Computed values

With PBEsol, we obtain for β-cesium chloride (ε_[110] = -2%, uniaxial) an energy relative to the unstrained cell of 0.651 meV/atom and a uniaxial stress, positive in tension of -0.247 GPa.

Calculations on WZrS4 (No. 187) ((0001)-plane biaxial strain: -1.5%) with LDA (remark: doubtful: the k-mesh, or the interpolation on it, may be too coarse) yield a density of states within about 0.2 eV of the Fermi level of 0.161 states/eV per atom.

With PBE, we obtain for monoclinic sodium hydroxide ((001)-plane biaxial strain: -2%) an energy relative to the unstrained cell of 2.922 meV/atom and a mean in-plane stress, positive in tension of -2.153 GPa.

With vdW-DF-C09, we obtain for BaSrF2I2 (R-3m) an electron effective mass of 0.67 m_e.

With PBEsol, we obtain for dhcp Al (P63/mmc) a density of states within about 0.2 eV of the Fermi level of 0.404 states/eV per atom, a mean Fermi velocity of 13.04 10⁵ m/s, a shear modulus (Hill average) of 30.76 GPa, a Young's modulus (Hill average) of 82.00 GPa, an elastic constant C11 of 127.8 GPa and an elastic constant C12 of 60.01 GPa. Measurements on Al (Fm-3m) find a shear modulus of 27 GPa (291 K) and a Young's modulus of 69 GPa (bulk).

Calculations on Li2FeCuO4 (I-4m2) with PET-OMat-S (machine-learned potential) yield a volume of 8.9 Å³/atom.

With PBE, we obtain for C15 CsBi2 (remark: doubtful) a density of states within about 0.2 eV of the Fermi level of 0.729 states/eV per atom.

Calculations on Gd3Pd2Ni11B2 (Cmmm) with PBE+U yield a magnetic moment of 1.15 μB/atom.

Calculations on a two-dimensional (2D) nanosheet of WMoTe4 (uniaxially strained in-plane by -0.75%, normal to a shortest lattice vector) with HSE06@PBE yield an electron affinity of 3.21 eV.

With r2SCAN, we obtain for GeSi3C3Sn (Cm) (+0.75% biaxial strain in the (001) plane) a density of states within about 0.2 eV of the Fermi level of 0.048 states/eV per atom, an energy relative to the unstrained cell of 1.485 meV/atom and a mean in-plane stress, positive in tension of 2.333 GPa.

Calculations on InH2F (No. 123) with revTPSS yield a density of states within about 0.2 eV of the Fermi level of 0.056 states/eV per atom.

Calculations on HfSnS3Se (P3m1) (on the lattice of TiSnS3Se) with r2SCAN+D3(BJ) yield a mean distance to the nearest neighbour of 2.552 Å and a mean distance from the Hf site to its 6 nearest neighbours of 2.524 Å.